DFT results

Compound, Space group, Method, ΔEf [eV atom⁻¹]
Cu2 Dy1 Si2, I4/mmm, SevenNet-l3i5 (machine-learned potential), -0.6